{"compound": "SbHSF10", "space_group": "P21/c, #14", "method": "r²SCAN+rVV10", "closest H–F contact distance [Å]": 0.95, "closest S–F contact distance [Å]": 1.53, "closest Sb–F contact distance [Å]": 1.88}
{"compound": "CaMnF4", "space_group": "I4/mcm", "method": "r²SCAN+U", "closest Mn–F contact distance [Å]": 2.12, "closest Ca–F contact distance [Å]": 2.33}
{"compound": "SrMn7N10", "space_group": "Pc, #7", "method": "DFT (r2SCAN)", "closest Mn–N contact distance [Å]": 1.72, "closest Sr–N contact distance [Å]": 2.63}
{"compound": "BaFeNiP2", "space_group": "I-4m2, #119", "method": "DFT (r2SCAN)", "closest Fe–P contact distance [Å]": 2.25, "closest Ni–P contact distance [Å]": 2.25, "closest Ba–P contact distance [Å]": 3.37}